First-principles data

r²SCAN gives the lithium zirconium oxide LiZr3O6 [Cm] a volume of 12.6 Å³/atom.
PBEsol predicts that Cu2CdSnSeTe3 [P1] has a volume of 28.0 Å³/atom.